Simulation summary

HSEsol run on Ag2SnSe3 [No. 36], (010) surface, film 3.7 angstroms in thickness finished: ionisation energy = 5.83 eV